r²SCAN run on La2MnRh3Sb4 (space group C222, No. 21), Ag replacing Rh (5-fold site), 1 in 9 finished: substitution energy = 1.4 eV
HSE06 run on B4P2AsSb (space group P-4m2, No. 115), S replacing As, 1 in 8 (remark: doubtful: it includes the strain energy of another functional's geometry) finished: substitution energy = 1.6 eV
PBEsol run on chalcopyrite CdGeAs2, Y replacing Cd, 1 in 10 finished: substitution energy = -0.7 eV
HSE06 run on Hf3Ni2Si4 (space group C2/m, No. 12), Al replacing Si (3-fold site), 1 in 12 finished: substitution energy = 0.5 eV
LDA run on CoSn2 (space group I4/mcm, No. 140), Ta replacing Sn, 1 in 16 (remark: doubtful: it includes the strain energy of another functional's geometry) finished: substitution energy = 0.5 eV
PET-MAD-S 1.6 (machine-learned potential) run on Ir2Si (space group Pnma, No. 62), Sb replacing Si, 1 in 8 finished: substitution energy = 2.6 eV
MACE-MPA-0 (machine-learned potential) run on La2Ni3AlGe4 (space group C222), As substituting for Ge (site 1 of 3), 1 in 12 finished: substitution energy = -0.2 eV
PET-OMat-S (machine-learned potential) run on Hf2Pt2Se5Te3 (space group Pm, No. 6), Sb replacing Se (site 3 of 5), 1 in 10 (remark: doubtful: it includes the strain energy of another functional's geometry) finished: substitution energy = 1.7 eV
MACE-MPA-0 (machine-learned potential) run on RbCu2VS4 (space group Ama2, No. 40), Te replacing S (next to 2 Cu and 1 V), 1 in 16 finished: substitution energy = 0.9 eV
r2SCAN+rVV10+SOC run on Sr2Pd4CuSi3 (space group P-4m2), Sb substituting for Si (4-fold site), 1 in 12 (remark: doubtful: it includes the strain energy of another functional's geometry) finished: substitution energy = -0.4 eV
r²SCAN run on LaZnAl (space group P4/nmm, No. 129), In replacing Al, 1 in 8 finished: substitution energy = 0.1 eV
vdW-DF2 run on Si3C2Ge (space group P1), Al substituting for Si (site 1 of 6), 1 in 12 (remark: doubtful: it includes the strain energy of another functional's geometry) finished: substitution energy = -0.9 eV